DFT results

[r²SCAN] Sr₂MgPd₃Ge₄ (space group C222): density of states N(E) averaged over approximately E_F ± 0.4 eV = 0.455 states/eV per atom
[PBEsol] Ta4AuSiC2 (space group P-6m2), Cu substituting for Au, 1 in 4: density of states N(E) averaged over approximately E_F ± 0.4 eV = 0.450 states/eV per atom
[optB88-vdW] SrPd₄Al₈ (space group C2/m): density of states N(E) averaged over approximately E_F ± 0.4 eV = 0.288 states/eV per atom
[PBEsol] Nb3In (space group Pm-3n), Au substituting for In, 6.25% Au: density of states N(E) averaged over approximately E_F ± 0.4 eV = 1.252 states/eV per atom
[r²SCAN] Fe2CoPtNi8 (space group P2/m), Zn substituting for Fe, 1 in 4: density of states N(E) averaged over approximately E_F ± 0.4 eV = 0.836 states/eV per atom, degree of spin polarisation around E_F = -61.13 %, net spin magnetization integrated over the cell = 23.74 Bohr magnetons, largest on-site spin moment = 3.065 Bohr magnetons
[r2SCAN+SOC] C15 TaV₂ (space group Fd-3m), calcium-for-tantalum substitution, substituted fraction x = 1/8: density of states N(E) averaged over approximately E_F ± 0.4 eV = 1.268 states/eV per atom
[vdW-DF3-opt2] TaMo₄CN₄ (space group P3m1), neutral nitrogen vacancy defect (site 3 of 4), 40 atoms per supercell: density of states N(E) averaged over approximately E_F ± 0.4 eV = 0.377 states/eV per atom
[r²SCAN] Ti₉Sc₂Al₂₅ (space group Immm), mid pair: density of states N(E) averaged over approximately E_F ± 0.4 eV = 0.529 states/eV per atom, defect pairing energy (negative when pairing is favourable) = -0.335 eV
[TM] Sr2CuO3 (space group Immm), Ta substituting for Cu, 1 in 5: density of states N(E) averaged over approximately E_F ± 0.4 eV = 0.164 states/eV per atom
[r2SCAN+rVV10] PdCu₃N (space group Pm-3m), sulfur-for-nitrogen substitution, substituted fraction x = 1/8: density of states N(E) averaged over approximately E_F ± 0.4 eV = 0.148 states/eV per atom
[optB88-vdW] Sr₃Ru₄Sn₄ (space group I-42m), neutral interstitial strontium, 33 atoms per supercell: density of states N(E) averaged over approximately E_F ± 0.4 eV = 0.689 states/eV per atom
[mTASK] RbAgBr₃ (space group I4/m), neutral silver vacancy defect (site 1 of 2), 30 atoms per supercell: density of states N(E) averaged over approximately E_F ± 0.4 eV = 0.261 states/eV per atom
[v2-sregTM] RuPt₇Al₈ (space group Pm-3m) (remark: doubtful): density of states N(E) averaged over approximately E_F ± 0.4 eV = 0.397 states/eV per atom
[r²SCAN] Cr₅BSi₃ (space group P6₃/mcm): density of states N(E) averaged over approximately E_F ± 0.4 eV = 0.603 states/eV per atom, degree of spin polarisation around E_F = 4.58 %, largest on-site spin moment = 1.218 Bohr magnetons
[r²SCAN] Mg₂AuZn₃ (space group Fmmm), neutral magnesium vacancy defect (next to 4 Au, 2 Mg and 8 Zn), 36 atoms per supercell: density of states N(E) averaged over approximately E_F ± 0.4 eV = 0.282 states/eV per atom
[r2SCAN+D3(BJ)-ATM] Pd5CuSe8 (space group I-4m2), neutral Pd vacancy (6-fold site), 28-atom cell: density of states N(E) averaged over approximately E_F ± 0.4 eV = 0.525 states/eV per atom
[PBEsol] Pd₃Ni₃In₁₄ (space group R3m): density of states N(E) averaged over approximately E_F ± 0.4 eV = 0.264 states/eV per atom
[r2SCAN+SOC] CaAgCu₄ (space group F-43m), neutral copper antisite on the silver site, 24 atoms per supercell: density of states N(E) averaged over approximately E_F ± 0.4 eV = 0.397 states/eV per atom
[HSEsol] Si5C (space group P-3m1): density of states N(E) averaged over approximately E_F ± 0.4 eV = 0.035 states/eV per atom
[PBEsol] Hf7TiSn4 (space group C2/m): density of states N(E) averaged over approximately E_F ± 0.4 eV = 0.695 states/eV per atom, alloy formation enthalpy from the P63/mmc parent compounds Ti₂Sn and Hf₂Sn = 23.25 meV atom⁻¹
[HSE06] Ti₂NbRu₆Al₃ (space group P-3m1), neutral aluminum antisite on the ruthenium site (next to 4 Al, 1 Nb and 3 Ti), 36 atoms per supercell: density of states N(E) averaged over approximately E_F ± 0.4 eV = 0.286 states/eV per atom
[vdW-DF2] CaPtPb₂O₆ (space group Cmmm): density of states N(E) averaged over approximately E_F ± 0.4 eV = 0.305 states/eV per atom
[HISS] Ag₅Al₇ (space group Pm), neutral carbon in an interstitial position, 24 atoms per supercell: density of states N(E) averaged over approximately E_F ± 0.4 eV = 0.234 states/eV per atom
[r²SCAN] MoVSe₂Te₂ (space group P3m1), antimony-for-molybdenum substitution, substituted fraction x = 1/4: density of states N(E) averaged over approximately E_F ± 0.4 eV = 0.411 states/eV per atom, degree of spin polarisation around E_F = 21.27 %, net spin magnetization integrated over the cell = 5.686 Bohr magnetons, largest on-site spin moment = 1.274 Bohr magnetons